DFT results

Calculations on the band of the bend of H bonded to two Si (mixed with the bend of SiH bonded to two Si; the higher in wavenumber of 2 such; one mode per cell) at the reacting site after the step H* + H* → H2(g) (with both atoms from the first of two neighbouring top atoms that aren't dimerised (SiH-H and SiH-H); each site atom also has an outer H) on H-covered Si(001)-2×1 (2.4 nm² cell) with rev-vdW-DF2 (remark: the product may have lower forms) yield a harmonic wavenumber of 792 cm-1.